Simulation summary

* the gas-phase dissociative ionization e⁻ + RhOBr → RhO + Br⁺ + 2 e⁻: PBE0-D3(BJ)//ωB97X-D3(BJ) (remark: not checked against measurements) thermochemical threshold Eth(0 K) 14.56 eV
* gas-phase DEA channel InF2(OH) + e⁻ → InF2 + OH⁻: B2GP-PLYP-D3(BJ)//ωB97X-D3(BJ) (remark: not checked against measurements) thermochemical threshold Eth(0 K) 1.64 eV
* gas-phase dissociative electron attachment e⁻ + RhMeCl → RhMe + Cl⁻: r²SCAN-D4//ωB97X-D3(BJ) (remark: not checked against measurements; a ground state's spin is unsure) thermochemical threshold Eth(0 K) -0.11 eV
* gas-phase ion-pair formation e⁻ + BCl(NMe2)2 → BCl(NMe2)⁺ + NMe2⁻ + e⁻: PBE0-D3(BJ)//ωB97X-D3(BJ) (remark: not checked against measurements) thermochemical threshold Eth(0 K) 10.66 eV
* gas-phase DEA channel HNCO + e⁻ → CO + NH⁻, parent molecule: isocyanic acid: r²SCAN-D4//ωB97X-D3(BJ) (remark: not checked against measurements) thermochemical threshold Eth(0 K) 3.76 eV
* gas-phase ion-pair formation e⁻ + MoCpH2 → MoH2⁺ (rearranged) + Cp⁻ + e⁻: r²SCAN-D4//ωB97X-D3(BJ) (remark: not checked against measurements) thermochemical threshold Eth(0 K) 8.86 eV
* ionizing electron–SnH(CF3) collision in the gas phase that yields the SnH cation, a neutral CF3 fragment and 2 free electrons: PBE0-D3(BJ)//ωB97X-D3(BJ) (remark: not checked against measurements) thermochemical threshold Eth(0 K) 9.57 eV
* gas-phase electron–GeClI collision process yielding the GeI⁺ fragment ion, a neutral Cl atom and 2 free electrons: B2GP-PLYP-D3(BJ)//ωB97X-D3(BJ) (remark: not checked against measurements) thermochemical threshold Eth(0 K) 11.06 eV
* the gas-phase dissociative electron attachment e⁻ + GaMe2(OH2) → GaMe(OH2)⁻ (as loosely held pieces) + CH3: ωB97M-V//ωB97X-D3(BJ) (remark: not checked against measurements) thermochemical threshold Eth(0 K) 1.48 eV
* dissociative (e,2e) ionization of gas-phase Fe(CO)3(OH2) to CO⁺ and neutral Fe(CO)2(OH2): r²SCAN-D4//ωB97X-D3(BJ) (remark: not checked against measurements) thermochemical threshold Eth(0 K) 15.61 eV
* the gas-phase dissociative ionization e⁻ + Ir(allyl)(CO)2 → Ir(CO)2 + allyl⁺ + 2 e⁻: ωB97M-V//ωB97X-D3(BJ) (remark: not checked against measurements) thermochemical threshold Eth(0 K) 11.36 eV
* gas-phase dissociative ionization e⁻ + FeCpCl → FeCp + Cl⁺ + 2 e⁻: B2GP-PLYP-D3(BJ)//ωB97X-D3(BJ) (remark: not checked against measurements; a ground state's spin is unsure) thermochemical threshold Eth(0 K) 17.60 eV
* H⁻ formation from gaseous CoH2 by electron-induced ion-pair dissociation, leaving CoH⁺: PBE0-D3(BJ)//ωB97X-D3(BJ) (remark: not checked against measurements) thermochemical threshold Eth(0 K) 9.73 eV
* gas-phase electron–SiOBr2 collision process yielding the SiBr2⁺ fragment ion, a neutral O atom and 2 free electrons: PBE0-D3(BJ)//ωB97X-D3(BJ) (remark: not checked against measurements) thermochemical threshold Eth(0 K) 14.42 eV
* dissociative (e,2e) ionization of gas-phase Mo(CO)5(OH2) to CO⁺ and neutral Mo(CO)4(OH2): B2GP-PLYP-D3(BJ)//ωB97X-D3(BJ) (remark: not checked against measurements) thermochemical threshold Eth(0 K) 15.54 eV
* gas-phase dissociative electron attachment e⁻ + GaH2Me → GaH2 + CH3⁻: PBE0-D3(BJ)//ωB97X-D3(BJ) (remark: not checked against measurements) thermochemical threshold Eth(0 K) 3.20 eV